Calculated properties

Formula	Symmetry	Case	Theory	Energy of formation [eV/atom]	experiment
orthorhombic La₃N₄Ni₂Sr	Amm2	-	GGA-PBEsol	-1.02	-
monoclinic CuO	C2/c	-	HSE	-0.62	CuO (monoclinic, C2/c): formation enthalpy -155 kJ/mol, or -0.803 eV/atom (298 K)
CrAuAl2	P-3m1	-	r²SCAN	-0.34	-
MnNiAs	P63mc	-	r²SCAN	-0.35	-
Hf3B	P-6m2	-	r²SCAN	-0.40	-
hexagonal BIn₂	P6/mmm	-	r²SCAN	0.24	-
CoNiIr2	I-4m2	-	r²SCAN	0.02	-
Ti3VRu4Os4Ge4	P-43m	-	GGA-PBEsol	-0.47	-
tetragonal AlO₄Ru	I4₁md	-	HSE	-1.82	-
MgAl2SiO6	R-3	-	r²SCAN	-3.07	-
MnSeO3	Pnma	-	r2SCAN+U	-1.44	MnSeO3 (amorphous): formation enthalpy -165.9 kcal/mol (298 K, solution calorimetry)
orthorhombic Al₅NaPSr₂	Imm2	NSP calculation	r²SCAN	-0.30	-
orthorhombic Cr₂O₄Si	Fddd	-	r2SCAN+U+rVV10	-2.37	-
hexagonal Ag₅Sb	P6̄2c	NSP calculation	r2SCAN+rVV10	0.05	-
antiperovskite AlLa₃N	Pm3̄m	-	r²SCAN	-0.88	-
hexagonal La₃MoO₆	P6₃/mcm	-	r²SCAN	-3.04	-
tetragonal FMoO₂	P4/mbm	-	r2SCAN+rVV10	-2.26	-
monoclinic CuNi₂O₅Pt	P2/m	-	r2SCAN+U	-0.92	-
monoclinic F₄SnV	P2₁/c	-	r2SCAN+U+rVV10	-2.68	-
rhombohedral AgO₄TlZn₂	R3̄m	-	r²SCAN	-1.08	-
rhombohedral C₂Er₂Lu	R3̄m	-	r²SCAN	-0.50	-
monoclinic Cd₃Fe₂Li₅Mn₂Rb₇Se₁₄	C2	-	r2SCAN+rVV10	-1.16	-
Fe5Al8	P4/mmm	-	r²SCAN	-0.15	-
tetragonal S₂SeTh₃	I4/mmm	-	r²SCAN	-1.92	-